Computed values

When LaYAl4 (space group F-43m) is calculated with r²SCAN, the shear modulus is 51 GPa and the Young's modulus is 125 GPa. When Pd3Cu (space group P-3m1) is calculated with r²SCAN, the shear modulus is 56 GPa and the Young's modulus is 152 GPa. When ReN2H (space group Pmn21) is calculated with r2SCAN+rVV10, the shear modulus is 67 GPa and the Young's modulus is 178 GPa. We ran r²SCAN on Ti3VRe2O (space group Fd-3m) and found that its shear modulus is 115 GPa and its Young's modulus is 296 GPa. When TmPt (space group P6_3/mmc) is calculated with r²SCAN, the shear modulus is 43 GPa and the Young's modulus is 114 GPa. We ran r²SCAN on CsCdAl2As3 (space group Ama2) and found that its shear modulus is 22 GPa and its Young's modulus is 58 GPa. We ran r²SCAN on La2RhCu2 (space group Cmcm) and found that its shear modulus is 21 GPa and its Young's modulus is 58 GPa. When PdPt2Ag12Au21 (space group Pmmm) is calculated with r²SCAN, the shear modulus is 30 GPa and the Young's modulus is 84 GPa. We ran r²SCAN on Nd3Os4Ge13 (space group Pm-3n) and found that its shear modulus is 68 GPa and its Young's modulus is 173 GPa. We ran r²SCAN on Tl2WO6 (space group Aea2) and found that its shear modulus is 34 GPa and its Young's modulus is 91 GPa. We ran r²SCAN on Zr36Au17C18P (space group P-6m2) and found that its shear modulus is 57 GPa and its Young's modulus is 154 GPa. When Ti7V2PbSnC8 (space group P3m1) is calculated with r²SCAN, the shear modulus is 84 GPa and the Young's modulus is 212 GPa. We ran r²SCAN on TiNb2B6 (space group R-3m) and found that its shear modulus is 240 GPa and its Young's modulus is 563 GPa. When Cs2KHgInTeS3 (space group P2_1/c) is calculated with r²SCAN, the shear modulus is 6 GPa and the Young's modulus is 16 GPa. When FeNi3Si4 (space group R3) is calculated with r²SCAN, the shear modulus is 98 GPa and the Young's modulus is 253 GPa. When UO2(SO4) (space group P21/c) is calculated with r2SCAN+rVV10, the shear modulus is 22 GPa and the Young's modulus is 53 GPa.